Bi3TaO7 [#2], oxygen self-interstitial (O_i), at the chemical potential limit most favorable to the defect by r²SCAN with HSE06 band edges (remark: further charges may be stable) => defect formation energy at the valence band maximum (q = 0) 2.53 eV, defect formation energy at the valence band maximum (q = -1) 3.57 eV, defect formation energy at the valence band maximum (q = -2) 4.60 eV
monoclinic HfO2, hafnium-site strontium adjacent to hafnium-site calcium (Sr_Hf–Ca_Hf) by HSE06 hybrid DFT => metastable (−3/−4) CTL above the VBM 1.97 eV, metastable (−3/−4) CTL below the CBM 3.71 eV
CaIn2 [#194], neutral indium monovacancy (V_In), In-rich by r2SCAN meta-GGA => E_form 1.72 eV
Ba2InSbSe5 [#36], indium-site tin (Sn_In), at the chemical potential limit most favorable to the defect by r²SCAN+rVV10 with HSE06 band edges (remark: further charges may be stable; By its imaginary polar vibration the perfect crystal would distort at 0 K, and these numbers are for the undistorted form) => midgap formation energy 0.09 eV
Ca2LaNbO6 [R3], O vacancy, site 9b at 0.07 0.67 0.28, in the growth that favours it most by r²SCAN with HSE06 band edges (remark: further charges may be stable) => midgap formation energy -0.31 eV
(01-12)-oriented VCo2Ni surface [#166], VCo-terminated, with 2 Ni beneath and, on the other side, terminated by 2 Co, with VNi beneath by r2SCAN meta-GGA => mean surface excess energy per unit area 2.61 J/m², average isotropic surface stress (positive = tensile) 1.6 N/m
ZnTe [P63mc], I on Te's site, site 2b at 1/3 2/3 0.84 by r²SCAN+rVV10 with HSE06 band edges (remark: further charges may be stable) => (+1/−1) CTL above the VBM 2.24 eV, (+1/−1) CTL below the CBM 0.08 eV
MgZnSeS [#160], neutral selenium monovacancy (V_Se), Se-rich by r2SCAN meta-GGA => E_form 4.11 eV